r2SCAN+rVV10 gives triclinic Cs4MnAs2S8 in P-1 a CBM effective mass of 3.60 m_0.

r2SCAN+U gives monoclinic CsMn3O6 in C2/m a CBM effective mass of 3.60 m_0.

r²SCAN gives cubic TiCoBi in F-43m a CBM effective mass of 1.90 m_0.

r²SCAN gives Gd3AlVS7 in P63 a CBM effective mass of 9.10 m_0.

r²SCAN gives monoclinic Cu2HgGeSeS3 in Cm a CBM effective mass of 0.09 m_0.

r²SCAN predicts that monoclinic dicalcium hexaborate in P2_1/c has a CBM effective mass of 0.68 m_0.

r2SCAN+U gives K3MnO3 in P21/c a CBM effective mass of 2.60 m_0.

r2SCAN+rVV10 predicts that rhombohedral LiCmPo2 in R-3m has a CBM effective mass of 0.45 m_0.

r²SCAN predicts that monoclinic K4CrO4(NO3)2 in P2_1/c has a CBM effective mass of 42.00 m_0.

r²SCAN predicts that triclinic Zn2(SO3)(SO4) in P-1 has a CBM effective mass of 0.77 m_0.

r²SCAN gives monoclinic TlFeVSe3 in P2_1/m a CBM effective mass of 6.70 m_0.

r2SCAN+U gives Co2Fe3Ti(PO4)6 in R3 a CBM effective mass of 13.00 m_0.

r²SCAN gives Rb2PtF6 in P-3m1 a CBM effective mass of 5.70 m_0.

r2SCAN+U predicts that tetragonal CrZrSbO6 in P4_2nm has a CBM effective mass of 2.20 m_0.

r²SCAN predicts that sanmartinite (zinc tungstate) has a CBM effective mass of 1.50 m_0.

r2SCAN+rVV10 predicts that trigonal CsScSnI6 in P312 has a CBM effective mass of 21.00 m_0.

r2SCAN+rVV10 gives triclinic C6H12O12·2H2O in P-1 a CBM effective mass of 0.69 m_0.

r²SCAN predicts that rhombohedral V2Fe3Ge2 in R3m has a CBM effective mass of 0.61 m_0.

r2SCAN+U predicts that monoclinic Sr2NiPoO6 in C2/m has a CBM effective mass of 0.51 m_0.

r²SCAN gives rhombohedral Mg2TiSnO6 in R3 a CBM effective mass of 1.90 m_0.

r²SCAN predicts that defect chalcopyrite HgAl2Se4 has a CBM effective mass of 0.21 m_0.

r2SCAN+U predicts that triclinic KFe2O4(O2) in P-1 has a CBM effective mass of 6.50 m_0.

r²SCAN gives Cs2TlCa2F7 in I4/mmm a CBM effective mass of 0.82 m_0.

r2SCAN+rVV10 predicts that trigonal RbInPaCl6 in P-31c has a CBM effective mass of 16.00 m_0.

r2SCAN+rVV10 predicts that triclinic C5H8O3S in P-1 has a CBM effective mass of 5.70 m_0.

r²SCAN predicts that tetragonal CaYSe2F in P4/nmm has a CBM effective mass of 0.36 m_0.

r²SCAN gives tetragonal ytterbium(II) borohydride in P4_2/m a CBM effective mass of 0.67 m_0.

r²SCAN predicts that monoclinic Na2SrCeS4 in P2/m has a CBM effective mass of 27.00 m_0.

r2SCAN+rVV10 gives rhombohedral Tl2ZnGeCl6 in R-3 a CBM effective mass of 0.37 m_0.

r²SCAN predicts that cervantite (antimony tetroxide) has a CBM effective mass of 0.82 m_0.

r²SCAN predicts that CaZnO2 in Pna21 has a CBM effective mass of 0.39 m_0.

r2SCAN+rVV10 predicts that monoclinic SrSeS2 in C2/c has a CBM effective mass of 0.47 m_0.